formula, symmetry, theory, remark, bulk over shear modulus, longitudinal sound speed [km/s], transverse sound speed [km/s], mean sound speed [km/s], Debye temperature [K], minimum lattice thermal conductivity [W/(m K)]
Mg₂RhIrSn₄, "Amm2, No. 38", r2SCAN, "metallic, and in good metals electrons carry most of the heat", 2.25, 4.39, 2.32, 2.59, 283, 0.67